Computed values

[r²SCAN] beta-gallium oxide (space group C2/m), carbon on the oxygen site neighboring silicon on the gallium site (CO–SiGa), charge state -1, O site with 4 Ga neighbours at 1.87–2.07 Å and Ga site with 4 O neighbours at 1.84–1.87 Å: average partial charge from Bader analysis of 2 oxygen atoms 2.2 Å away from the defect center = -1.47 e, atoms-in-molecules (AIM) charge of one oxygen atom 2.3 Å from the defect's center = -1.49 e, atoms-in-molecules (AIM) charge of one gallium atom 2.5 Å from the defect's center = 1.80 e, average partial charge from Bader analysis of 2 gallium atoms 2.6 Å away from the defect center = 1.83 e, average partial charge from Bader analysis of 4 oxygen atoms 3.1 Å away from the defect center = -1.31 e, atoms-in-molecules (AIM) charge of one gallium atom 3.1 Å from the defect's center = 1.91 e
[r2SCAN on r2SCAN+rVV10 geometries] a-HfO₂ functionalized with OH at 6.7 groups/nm², surface O atom (bonded to 2 H and Hf; donating an H bond to O; 1.1 Å below the adsorbate-free surface's top heavy atom) beside reacted MoOCl4 (split into Cl3MoO (on O) and Cl (on Hf)), coverage = 0.84/nm2 (remark: one small patch, and a learned potential made the glass; other products may be lower): atoms-in-molecules (AIM) charge on O in the ground state = -1.30 e, Bader charge on core-ionised O, counting the hole's positive charge = -0.87 e
[r2SCAN on r2SCAN+rVV10 geometries] α-cristobalite SiO₂(101) with 4.9 Q³ silanols/nm², O atom (in C3H9O3Si; bonded to 2 O) of the adsorbed product of the step O-SiMe3* + O3 → O-SiMe2(CH2-OOOH)* (earlier: SiMe3(NMe2) binds at O-H and loses NMe2 as HNMe2), coverage = 0.61/nm2 (remark: the product may have lower forms): atoms-in-molecules (AIM) charge on O in the ground state = -0.04 e
[r²SCAN] alpha-alumina (space group R3̄c), germanium on the aluminum site neighboring interstitial oxygen (Ge_Al–Oᵢ), charge -1, atom: O with 3 Al at 1.87 to 2.13 Å, 1 Ge at 1.88 Å and 4 O at 2.15 to 2.42 Å, part of the defect: QTAIM atomic charge of O in the ground state = -1.51 e, change in O Bader charge relative to the perfect crystal = 0.17 e
[r2SCAN on r2SCAN+rVV10 geometries] clean amorphous InGaZnO₄ surface, surface O atom (bonded to Ga, and to Si of the adsorbate; 0.3 Å above the adsorbate-free surface's top heavy atom) beside reacted SiH(NMe2)3 (split into C6H18N3Si (on O and Zn) and H (on Ga)), coverage = 0.86/nm2 (remark: one small patch, and a learned potential made the glass; other products may be lower): atoms-in-molecules (AIM) charge on O in the ground state = -1.50 e, Bader charge on core-ionised O, counting the hole's positive charge = -0.85 e
[r²SCAN] wurtzite zinc oxide, interstitial oxygen (Oᵢ), q = 0: atoms-in-molecules (AIM) charge of one oxygen atom 4.1 Å from the defect's center = -1.27 e
[r2SCAN on r2SCAN+rVV10 geometries] clean AlN(101̄0), O atom (in OH; bonded to H, and to Al of the surface) of reacted H2O (split into OH (on Al) and H (on N)), coverage = 1.08/nm2 (remark: other products may be lower): atoms-in-molecules (AIM) charge on O in the ground state = -1.47 e, Bader charge on core-ionised O, counting the hole's positive charge = -0.84 e, increase in the adsorbate's Bader electron population with the core hole (an overestimate of the charge transfer) = 0.17
[r2SCAN on r2SCAN+rVV10 geometries] ZrO₂(1̄11) (monoclinic, hydroxylated, bridging OH at 4.5 nm⁻²), O atom (in C6H18N3O3Zr; bonded to 2 O) of the adsorbed product of the step O-Zr(NMe2)3* + O3 → O-Zr(NMe2)2(NMeCH2-OOOH)* (earlier: Zr(NMe2)4 binds at O-H and loses NMe2 as HNMe2), coverage = 0.75/nm2 (remark: the product may have lower forms; less sure, as electrons probably drifted into a level that the hole pulls down): Bader charge on core-ionised O, counting the hole's positive charge = 0.00 e, increase in the adsorbate's Bader electron population with the core hole (an overestimate of the charge transfer) = 0.24
[r2SCAN on r2SCAN+rVV10 geometries] gaseous acetone, O atom (bonded to C), molecule in vacuo: atoms-in-molecules (AIM) charge on O in the ground state = -1.16 e, Bader charge on core-ionised O, counting the hole's positive charge = -0.64 e
[r2SCAN on r2SCAN+rVV10 geometries] Ir(111) with one fcc-bound O atom per four top-layer Ir atoms (2×2 periodicity), O atom (bonded to O, and to Ir of the surface) of intact adsorbed O3, coverage = 0.98/nm2 (remark: at best metastable, as a reacted form is lower): atoms-in-molecules (AIM) charge on O in the ground state = -0.38 e, Bader charge on core-ionised O, counting the hole's positive charge = -0.30 e, increase in the adsorbate's Bader electron population with the core hole (an overestimate of the charge transfer) = 0.82
[r2SCAN on r2SCAN+rVV10 geometries] Mo(110), with half a layer of O in threefold hollows (2×1), O atom (in C5HF6O2; bonded to C, and to 3 Mo of the surface; one of 2 alike) of reacted hexafluoroacetylacetone (enol) (split into C5HF6O2 (on Mo) and H (on O)), coverage 0.89 per nm² (remark: other products may be lower): atoms-in-molecules (AIM) charge on O in the ground state = -1.21 e, Bader charge on core-ionised O, counting the hole's positive charge = -0.78 e, increase in the adsorbate's Bader electron population with the core hole (an overestimate of the charge transfer) = 0.78, spread of initial-state O 1s binding-energy shifts over like sites (maximum minus minimum) = 0.09 eV